Simulation summary

We ran RPBE//r2SCAN+rVV10 on the reaction Zr(hfac)* + F* + Hhfac(g) → Zr(hfac)2* + HF(g) at a top Zr atom (originally bonded to 6 F; already out on the surface, 6.4 Å from its lattice site) on surface-fluorinated monoclinic ZrO₂(-111) (F coverage: 18.0 atoms/nm²) (surface: rebuilt, cell area: 1.33 nm²) (remark: not checked against measurements; crowded by its periodic images; the last uptake includes an O atom's return to its site; the surface has many rebuilt forms, and lower ones may exist; the surface is metastable, as it has a lower form) and found that its ΔE_rxn for the ligand-uptake step is 0.08 eV.
We ran r2SCAN+rVV10 on the reaction Zr* + CO(g) → Zr(CO)* at a top Zr atom (originally bonded to 6 F) on ZrF₄ in amorphous form (simulation cell with a 1.39 nm² cross-section parallel to the surface) (remark: not checked against measurements; one site of one small amorphous model) and found that its ΔE_rxn for the ligand-uptake step is -0.38 eV.
When the reaction Al(C2H5)2* + F* + C2H6(g) → Al(C2H5)3* + HF(g) at a top Al atom (originally bonded to 5 F) on α-phase AlF₃(11-20) (simulation cell with a 1.39 nm² cross-section parallel to the surface) is calculated with ωB97M-V//r2SCAN+rVV10 (remark: not checked against measurements; a state may be metastable), the ΔE_rxn for the ligand-uptake step is 2.62 eV.